First-principles data

- Co(0001) (clean surface), surface Co atom (bonded to H and 9 Co; level with the adsorbate-free surface's top heavy atom; one of 2 alike) beside reacted RuCp2 (split into C10H9Ru (on Co) and H (on Co)), areal coverage of 1.19 per square nanometer: r2SCAN+rVV10 (remark: other products may be lower) bond distance R(Co–H) 1.74 Å, smallest bonded Co–Co distance 2.39 Å, longest Co-Co bond distance 2.50 Å